DFT results

With PBEsol, we obtain for monoclinic Sc5InN6 (scandium indium nitride) (No. 12) ((001) in-plane biaxial strain of +3%) a maximum distance from Sc to its first-shell neighbors of 2.339 angstrom and an εzz (z normal to the (001) plane) of -1.792 %.
With PBE, we obtain for a free-standing 2D crystal of nickel(II) oxide a total magnetic moment per atom of 0.53 μ_B/atom.
Calculations on TaLiS2 (P63/mmc) with WC yield a theoretical band gap of 0.15 eV.
With PBE+D3(BJ), we obtain for trigonal ordered AlSe0.5S0.5 (No. 164) (constrained to the Ga2SeS lattice) (remark: without LO-TO splitting) a highest-frequency Γ mode without LO–TO splitting of 474 cm-1.